## Ta5N6 (space group P63/mcm), Zr on Ta's site, the lowest of the inequivalent sites
PBEsol on r²SCAN geometries results
remark: not checked against measurements
solution energy (against bulk Zr and bulk Ta): -1.59 eV

## hexagonal Ti₃SiC₂ (space group P6₃/mmc), Re_Si
PBEsol on r²SCAN geometries results
remark: not checked against measurements
solution energy (against bulk Re and bulk Si): 2.08 eV

## Pd2Si (space group P-62m), Ta on Pd's site, the lowest of the inequivalent sites
optB86b-vdW on r²SCAN geometries results
remark: not checked against measurements
solution energy (against bulk Ta and bulk Pd): 1.19 eV

## isolated Y atom dissolved in a-SiO₂ (OH:Si = 1:6), in charge state +1, EF = (E_VBM + E_CBM)/2, averaged over the most favourable site per cell
r2SCAN results
remark: not checked against measurements; the glass is a bond-switching model
solution energy (against bulk Y): -3.65 eV
solution energy (against a free Y atom): -7.76 eV

## V2N (space group P-31m), Os on N's site, the lowest of the inequivalent sites, rich limits set by the pure elements or spontaneous vacancies, ignoring other compounds
r2SCAN results
remark: not checked against measurements
solution energy (V-rich, Os from bulk Os): 3.86 eV
solution energy (N-rich, Os from bulk Os): 7.15 eV

## hexagonal NbSi₂ (space group P6₂22), Hᵢ, energetically preferred site, H with 2 Si and 2 Nb neighbors, referenced to H₂ gas
RPBE on rescaled r²SCAN geometries results
remark: not checked against measurements
solution energy (without zero-point energy): 0.89 eV
solution energy (with zero-point energy from r2SCAN): 0.96 eV

## hexagonal Ta₂AlC (space group P6₃/mmc), Bᵢ, energetically preferred kick-out site, B on the C site with the C atom pushed off-lattice, B coordinated by 6 Ta, B₂H₆ as B source, H₂ as by-product
r²SCAN+rVV10 on rescaled r²SCAN geometries results
remark: not checked against measurements; the lowest interstitial has a host atom off its site, which may take a high barrier to reach; in the undisturbed crystal it would dissolve less, bind to vacancies more strongly and perhaps move faster
solution energy (without zero-point energy): 0.99 eV
solution energy (with zero-point energy from r2SCAN): 0.68 eV

## trigonal Ni₂Al₃ (space group P-3m1), Ru_Al, lowest-energy inequivalent site, rich limits bounded by the elemental phases or spontaneous vacancy formation, competing compounds not considered
PBEsol on r²SCAN geometries results
remark: not checked against measurements
solution energy (Ni-rich, Ru from bulk Ru): 1.03 eV
solution energy (Al-rich, Ru from bulk Ru): 2.07 eV

## RuSi (space group Pm-3m), Be on Ru's site
PBEsol on r²SCAN geometries results
remark: not checked against measurements
solution energy (against bulk Be and bulk Ru): 2.76 eV

## interstitially incorporated Co in amorphous GeSe, in charge state -1, EF = (E_VBM + E_CBM)/2, averaged over the most favourable site per cell
DD-PBE0 on r²SCAN geometries results
remark: not checked against measurements; a learned potential made the glass; an electronic state is unsure
solution energy (against a free Co atom): -4.20 eV

## orthorhombic TiSi (space group Pnma), Br at a vacancy trap on the Si sublattice, 5 Ti and 2 Si around the Br atom, energy to form the vacancy counted, Br₂ gas as the Br source, removed Si placed in a pure Si reservoir
RPBE on rescaled r²SCAN geometries results
remark: not checked against measurements
solution energy (without zero-point energy): 3.17 eV
solution energy (with zero-point energy from r2SCAN): 3.20 eV

## an extra Au atom in amorphous HfO2, charge +2, Fermi level at mid-gap, mean over cells' lowest sites
HSE06 on r²SCAN geometries results
remark: not checked against measurements; a learned potential made the glass; the glass settled further in some cells; this method may prefer other sites
solution energy (against a free Au atom): 0.83 eV